Calculated properties

r2SCAN ΔSCF on r2SCAN+rVV10 geometries gives a Si atom (in a molecule with no bond to the surface; bonded to N and 3 C; one of 2 alike) of intact adsorbed SiMe3(NHSiMe3) on NH₂/NH-terminated a-Si₃N₄ (4.3 NH₂ nm⁻², 4.3 NH nm⁻²) (coverage 0.86 per nm²) (remark: its lab check passed, but had no case like this; one small patch, and a learned potential made the glass; the surface is metastable, as it has a lower form) a Si 2p3/2 binding energy (referenced to the vacuum level of the adsorbate-free surface, calibrated to one measured line) of 104.41 eV, a Si 2p3/2 CLS relative to the substrate component of -0.82 eV, a ΔBE_initial(Si 2p3/2) vs. substrate peak of -1.28 eV and a Si 2p3/2 XPS shift due to final-state effects, measured from the substrate's own peak of 0.46 eV.